{"formula": "amorphous InGaZnO4 of low density (5.53 g/cm³)", "case": "O atom (bonded to 2 In and 1 Ga; 2.73 Å from the defect) at an O vacancy (charge +2; the missing O was bonded to 2 In and 1 Ga; nearest metals In at 2.2 Å, Ga at 2.3 Å, In at 2.4 Å, In at 3.3 Å and Ga at 3.6 Å)", "xc": "r²SCAN", "remark": "not checked against measurements; a learned potential made the glass; without the cell's charged background, about 0.2 eV higher per unit of positive charge; with the core hole its sign may differ", "initial-state O 1s core-level binding energy shift relative to the O average in the defect-free film [eV]": 0.35, "O 1s binding energy shift in the initial-state approximation, relative to the same atom without the defect [eV]": 0.38}